{"compound": "Ni5Ge3", "space_group": "C2/c", "method": "GGA-PBEsol", "elastic shear modulus [GPa]": 67, "Young modulus [GPa]": 178}